Within RPBE, Si at the coherent interface of Ir(111) with Ru(0001) (one solute atom per 0.77 nm², matched at 1:1 surface cells, rotated by 0°, Ru strained by 0.5% and 0.5%) (remark: the same calculation in r2SCAN missed its lab check; an idealized interface, with no sites tried inside the Ru; the conductor would break within itself first) is found to have a Rice-Wang ΔW_sep per solute, solute retained on the cleaved Ru surface (< 0 embrittling) of -0.60 eV. near-interface oxygen vacancy in a-HfO2/a-SiO2 (a-HfO2 side of interface 1, d = 2.7 Å) was studied in DFT (r2SCAN) (remark: one site in one model; the glass itself may hold the carrier; the same calculation in HSE06 missed its lab check), where its ε(+1/0) − E_VBM, a-HfO2 equals 3.61 eV. Within LDA on rescaled PBEsol geometries, a (2-1-10)-oriented surface of hexagonal cobalt (P63/mmc, No. 194) (non-reconstructed, misoriented from (10-10), terraces capped by a narrowly spaced plane pair, energetically preferred edge termination at the PBEsol level, its lowest-coordination site being Co with 7 nearest neighbors) (remark: not checked against measurements) is found to have a surface energy per unit area of 3.25 J/m^2. In experiments on Co (Fm-3m), the mean surface energy is 2.282 J/m² (high temperature, near melting point). HCHO* → CH2* + O*, Ru(0001), 1.9 chd nm⁻² precoverage (1.59 nm² cell, chd: 1,3-cyclohexadiene) was studied in optB88-vdW//rev-vdW-DF2 (remark: the same calculation in rev-vdW-DF2 missed its lab check on clean surfaces' barriers; any barrier to entering the layer is left out), where its energy of the activated complex relative to the reactant in the gas phase equals -0.52 eV. Within RPBE on rescaled rev-vdW-DF2 geometries, Ni on one Si site 5.4 Å below the Si-terminated C49-TiSi2(021) surface (axes a < c < b) (remark: the same calculation in rev-vdW-DF2 missed its lab check on pure metals; the real surface would probably be partly covered by its own adatoms; not fully relaxed) is found to have a substitution energy E_sub (Ni from FM bulk Ni, Si to bulk Si) of 0.46 eV. Within DFT (r2SCAN), N on O's site next to N on O's site in MgO (Fm-3m) (charge +3, C2v symmetry, local vibrational mode: the highest of 2, mainly a stretch of N-N) is found to have a KE(N)/KE(mode) for one of the defect's two N atoms of 0.51, a fraction of the mode's kinetic energy on the other of the two defect N atoms of 0.48 and a tilt of the oscillation direction away from ⟨110⟩ for one of the two N atoms of the defect complex of 0 degrees. Within hybrid DFT (HSE06), C_i defect near the interface of nitrided SiO2 on the (11-20) face of 4H-SiC (depth 0.1 Å in a-SiO2 from interface 2, q = +2: 1 H, 1 N and 1 Si neighbours, q = -2: 1 O and 2 Si neighbours) (remark: one site in one model; one charge is only metastable; includes a wider rearrangement of the stack; its rebonding leaves an atom further out short of a bond; the defect moves or rebonds away from this site; this method missed its lab check) is found to have a Fermi level above the 4H-SiC VBM at which charge states 0 and -1 have equal formation energy of 3.95 eV, an EC − E(0/-1) for 4H-SiC of -0.82 eV, an ε(0/-1) − E_VBM, a-SiO2 of 6.55 eV and a depth of the (0/-1) defect level below the conduction band edge of amorphous SiO2 of 0.92 eV. Within DFT (r2SCAN), a Zn atom (bonded to 4 O at 1.94 to 2.11 Å) in amorphous mixed oxide of indium, gallium and zinc in the atomic proportions 2:1:1 (pristine, quenched model 8) (remark: such values missed their lab check; a learned potential made the glass) is found to have a ⁶⁷Zn quadrupolar coupling constant C_Q of 21.2 MHz and an asymmetry parameter η of the electric field gradient tensor of 0.29. An O atom (of a hydroxyl; neighbours Zn at 2.00 Å (which has 4 O), Zn at 2.03 Å (4 O), Zn at 2.13 Å (4 O); H at 0.970 Å; 0.97 Å from the defect) at interstitial H (charge -1; as a hydroxyl; nearest metals Zn at 2.3 Å, In at 2.4 Å, Zn at 2.5 Å, Zn at 2.6 Å and In at 3.1 Å) in amorphous In-Zn oxide (In:Zn = 1:2) was studied in DFT (r2SCAN) (remark: not checked against measurements; a learned potential made the glass; it may ionize in a larger cell; metals trap two of the electrons, and in HSE06 such forms are almost never as stable as charge +1; includes a lasting rearrangement of the glass; without the cell's charged background, about 0.2 eV higher per unit of positive charge; with the core hole its sign may differ), where its initial-state O 1s core-level binding energy shift relative to the O average in the defect-free film equals 1.42 eV and its change in the atom's initial-state O 1s binding energy on introducing the defect equals 1.00 eV. Within optB88-vdW//rev-vdW-DF2, HfH(cyclo[CCHCHCHCH])(NH) adsorbed on Hf/N-terminated HfN(100) (remark: the same calculation in rev-vdW-DF2 missed its lab check) is found to have a ΔE_form (ref. Hf(s), CH4(g), NH3(g), H2(g)) of 1.69 eV. wz-Zn0.67Mg0.33O with Ge and compensating vacancies on 4.17% and 4.17% of the cation lattice sites, respectively (cell and ions relaxed to zero stress, one Zn28Mg16Ge2O48 SQS cell, single ferroelectric domain) was studied in hybrid DFT (HSE06) (remark: not checked against measurements), where its stiffness matrix element C11 equals 187 GPa, its stiffness matrix element C12 equals 100 GPa, its stiffness matrix element C13 equals 83 GPa, its stiffness matrix element C33 equals 160 GPa and its stiffness matrix element C44 equals 45 GPa. The reaction Y(NMe2)2* + F* + HNMe2(g) → Y(NMe2)3* + HF(g) at a top Y atom (originally bonded to 3 O and 3 F) on fluorinated (111) surface of cubic bixbyite Y2O3, 3.1 F atoms/nm² (1.94 nm² slab cell) was studied in rev-vdW-DF2//r²SCAN+rVV10 (remark: not checked against measurements; a state may be metastable), where its ΔE_rxn for the ligand-uptake step equals 2.32 eV. Within harmonic transition-state theory on r²SCAN+rVV10//rev-vdW-DF2, the reaction AlH3(N(CH3)3)* → AlH3* + N(CH3)3* on Mo(110) precovered with 3.6 N(CH3)2 per nm² (slab cell with a surface area of 1.12 nm²) (remark: the same calculation in rev-vdW-DF2 missed its lab check on clean surfaces' barriers; the layer rearranges into a higher form than its reference, and a lower one may exist; no saddle, and the path may rise further; may be too fast, as any rise to the separated fragments isn't counted) is found to have a base-10 logarithm of the reaction probability per incident gas molecule at 300 °C, if not blocked by the layer of 0.0. Within rev-vdW-DF2, the transition state for diffusion of O into the Ni-terminated δ-Ni2Si(100) surface (cell axes b < a < c, 1.9 O per nm², between the most stable adsorption site and the most stable site within the top 2.15 Å) is found to have a lower transverse-mode frequency of oxygen in the rigid-lattice approximation of 289 cm-1 and an O local vibrational mode (LVM) frequency, higher of two normal to the migration path, host frozen of 402 cm-1. Within LAK on r²SCAN geometries, an O atom (bonded to 1 In and 2 Ga; 2.69 Å from the defect) at an O vacancy (charge +2; the missing O was bonded to 1 In, 1 Ga and 2 Zn; nearest metals Ga at 2.5 Å, In at 2.6 Å, Zn at 2.6 Å, Zn at 3.4 Å and Ga at 3.5 Å) in amorphous mixed oxide of indium, gallium and zinc in the atomic proportions 1:2:1 (remark: such values missed their lab check; a learned potential made the glass) is found to have an electric quadrupole coupling constant C_Q of the O-17 nucleus of 4.24 MHz. The complex formed by a Cu-for-Ga substitution and a B-for-Ga substitution in zinc-blende gallium arsenide (charge -2, Cs symmetry, local vibrational mode: the 2nd highest of 3) was studied in DFT (r2SCAN), where its proportion of the vibrational mode's kinetic energy localised on the boron of the defect equals 0.94, its modal KE fraction (As neighbour, 2.17 Å from defect B) equals 0.02 and its displacement angle θ relative to ⟨100⟩ (defect B) equals 15 degrees. Within ωB97M-V//ωB97X-D3(BJ), gaseous Cr(CO)5(NH3) (name: amminepentacarbonylchromium) is found to have an energy change on structural relaxation of the cation after vertical ionization of -0.43 eV and an E_anion(relaxed, weakly bound fragments) − E_anion(neutral geometry) of -0.54 eV. Within r²SCAN+rVV10, a short-circuited Ir(110)/HfO2(100)/Ir(110) capacitor with a tetragonal (P42/nmc) film (8 cation planes thick, clamped to the polar phase's lattice, pseudocubic indices, fourfold axis in the plane along the polar phase's long axis, fcc Ir strained to fit the film, abrupt single-domain model, at the wider of its two interfaces) (remark: not checked against measurements; the film reconstructed here) is found to have a film–electrode spacing, measured from the outermost cations to the first electrode plane of 2.71 angstrom, a buckling of the first electrode layer of 0.31 angstrom, a net charge of the nearer electrode half by Bader partitioning, normalised to interface area of -0.04 e/nm², an average Bader charge per O atom in the film's outermost O layer of -1.18 e and a maximum vertical offset Δz of the film's O from its outermost cations (positive toward the electrode) of 1.01 angstrom. Within DFT (r2SCAN), the 16 O atoms (those within 4 Å of the defect) at an O vacancy holding one H (charge -1; as H on metal; the missing O was bonded to 4 Zn; nearest metals Zn at 1.8 Å, Zn at 1.8 Å, Zn at 2.0 Å, Zn at 2.2 Å and Ga at 3.1 Å) in amorphous Ga-Zn oxide (Ga:Zn = 1:2) (remark: not checked against measurements; a learned potential made the glass; it may ionize in a larger cell; metals trap two of the electrons, and in HSE06 such forms are almost never as stable as charge +1; without the cell's charged background, about 0.2 eV higher per unit of positive charge) is found to have a mean initial-state chemical shift in O 1s binding energy with respect to the same sites in the defect-free host of -0.14 eV. A surface Hf atom (bonded to 6 O, and to O of the adsorbate; 1.1 Å below the adsorbate-free surface's top heavy atom) beside intact adsorbed RuO4 on hydroxylated m-HfO2(001) slab with 7.6 bridge-bonded OH per nm² of surface (surface coverage 0.95 nm⁻²) was studied in r²SCAN on r²SCAN+rVV10 geometries, where its ground-state Bader charge of Hf equals 2.64 e and its q_Bader(Hf) with the core hole (hole charge included) equals 2.79 e. the aqueous [Sc(C2HO4)(H2O)5]²⁺ ion (distorted pentagonal bipyramidal, singlet, ligand bound by 2 carboxyl O, protonated at carboxyl O; ligand, in any protonation state: oxalate) was studied in ωB97M-V/SMD//B3LYP-D4 with no outer waters, where its smallest Wiberg index between scandium and a coordinated carboxyl oxygen equals 0.30, its WBI_max for Sc–O(carboxyl) equals 0.43, its lowest Sc–O(H2O) WBI equals 0.33 and its Sc–H₂O Wiberg bond order (highest value) equals 0.38. the splitting of the Ge-Ge bond by HF under aqueous conditions in the GeH2(GeH3)-GeH3 cluster representing germanium (direct reaction in 1 M etchant without forming an adduct, 2 extra explicit solvent waters) was studied in LC-ωPBE-D3(BJ)/SMD//B3LYP-D4 (remark: this method missed its lab check), where its Gibbs free energy of the reactant complex relative to the separated reactants at 25 °C equals 24.5 kJ/mol, its ΔG‡ relative to separated reactants (Ge-F forming, Ge-Ge breaking, 3 H transfers, 25 °C) equals 184.3 kJ/mol and its G_rel of the product complex (25 °C, reference: infinitely separated reactants) equals 34.8 kJ/mol. A Ga atom (bonded to 4 O; to 5 O without the defect; 2.32 Å from the defect) at an O vacancy (charge 0; the missing O was bonded to 1 In, 1 Ga and 2 Zn; nearest metals Zn at 1.6 Å, Zn at 1.6 Å, In at 2.0 Å, Ga at 2.3 Å and Zn at 3.3 Å) in amorphous mixed oxide of indium, gallium and zinc in the atomic proportions 2:1:3 was studied in DFT (r2SCAN) (remark: not checked against measurements; a learned potential made the glass; with the core hole its sign may differ), where its initial-state Ga 1s core-level binding energy shift relative to the Ga average in the defect-free film equals 0.40 eV and its change in the atom's initial-state Ga 1s binding energy on introducing the defect equals 0.33 eV. Within DFT (r2SCAN), an O vacancy near the interface of amorphous Al2O3 on bixbyite In2O3(001) (layer: amorphous Al2O3, distance from interface 2: 3.1 Å, bonded atoms: 3 Al) (remark: one site in one model; shallow levels aren't counted; a lower structure may be missing) is found to have a thermodynamically stable charge state for all Fermi levels in the gap of bixbyite In2O3 of 2 e.